Computed values

YPtSiGe in Amm2, 1/1 superlattice by vdW-DF-cx -> density of electronic states g(E) within roughly 0.4 eV on either side of the Fermi level 0.332 states/eV per atom
Pb2CdSnSe2S2 in Pm, 3/3 superlattice by SOGGA -> formation energy -0.48 eV atom⁻¹